Computed values

Formula; Symmetry; Case; Functional; Remark; Result
Rb2CuF5; P4/mmm; neutral Rb vacancy, 32-site supercell; EV93; doubtful; "net spin moment of the cell 0.002 μB; largest spin moment on one atom 0.789 μB"
Y8SbAs3Te4; R-3m; neutral Sb-on-Y antisite (next to 3 As and 3 Te), 32-atom cell; r2SCAN+SOC; -; density of states within about 0.4 eV of the Fermi level 0.356 states/eV per atom
W2S3Se; Pc; neutral S on the W site (next to 4 S and 2 Se), 48 atoms per supercell, pure elements as reference; r2SCAN+D3(BJ); -; formation energy 5.7 eV
WMoS2Se2; P2/m; -; rVV10; -; lowest optical phonon at the zone centre (negative if imaginary) 23.55 cm⁻¹
TaWGe2Si2; P4/mmm; (110) surface, 4.6 Å film; GGA-PBEsol; -; density of states within about 0.2 eV of the Fermi level 0.634 states/eV per atom
Sc2S3; R-3c; (10-10) surface, 3.7 Å film; EV93; -; electron affinity 3.5 eV
MnNi2Al4; R-3m; Zn at the Ni position, substituted fraction x = 1/8; HISS; -; largest spin moment on one atom 3.868 μB
MgPd2Au5; Pbam; Ag substituting for Pd, 1 in 8; HSE; -; substitution energy 0.6 eV
Mo3ReS4Se4; P3m1; Te at the Se position (site 3 of 4), substituted fraction x = 1/12; rVV10; -; density of states within about 0.4 eV of the Fermi level 0.393 states/eV per atom
(0001) Pd2AuSn4 surface; R-3m; 9.2 Å thick layer; r2SCAN+rVV10; -; density of states within about 0.2 eV of the Fermi level 0.616 states/eV per atom
Sc2In2AlN5; R-3m; Hf substituting for Sc, 1 in 8; DFT-LDA; doubtful: it includes the strain energy of another functional's geometry; substitution energy 0.7 eV
(100) LaBi3 surface; I4/mmm; 4.7 Å thick layer; LDA (VWN); doubtful: it includes the strain energy of another functional's geometry; surface energy 0.7 J/m²
LaNiCuGa; R3m; -; PET-OMat-S (machine-learned potential); without LO-TO splitting; highest zone-center phonon frequency 219 cm⁻¹
TiWPt2Si4; P4/mmm; neutral Pt vacancy (next to 2 Pt, 8 Si and 4 W), 32 atoms per supercell, pure elements as reference; r2SCAN-L; doubtful: it includes the strain energy of another functional's geometry; formation energy 1.3 eV
Fe4Ga3Ge; P4/mmm; -; GGA-PBEsol; -; net magnetic moment 0.2 μB per atom
(110) Y4Au3Zn surface; P4/mmm; 12.6 Å thick layer; HSE; doubtful: it includes the strain energy of another functional's geometry; surface energy 1.1 J/m²
(100) Hg3Zn2Te5 surface; Imm2; 8.9 Å thick layer; DFT-LDA; doubtful: it includes the strain energy of another functional's geometry; surface energy 0.3 J/m²
TaNbCN; P3m1; neutral Nb vacancy (site 3 of 3), 48-site supercell; r²SCAN; -; density of states within about 0.4 eV of the Fermi level 0.337 states/eV per atom
PdSn2; Fm-3m; neutral Pd vacancy, Sn-rich environment, 24 atoms per supercell; HSE; doubtful: it includes the strain energy of another functional's geometry; formation energy 0.6 eV
Sr2In3GaO8; R-3m; -; GGA-PBEsol; -; "transverse speed of sound in a polycrystal 2.289 km/s; elastic Debye temperature 316.6 K"
(11-20) Hg3ZnTe4 surface; R3m; 6.8 Å thick layer; HSE; -; calculated band gap 1.6 eV
(100) YTaAl surface; P4/nmm; 4.1 Å thick layer; PET-OMAD-S (machine-learned potential); -; surface energy 1.6 J/m²
(101) Ru2Co2CuAl5 surface; P4/mmm; 11.6 Å thick layer; r²SCAN; -; surface energy 2.5 J/m²
Zr3GaO; Cmcm; neutral Zr vacancy (14-fold site), 30-atom cell, from the pure elements; DFT-LDA; doubtful: it includes the strain energy of another functional's geometry; formation energy 2.8 eV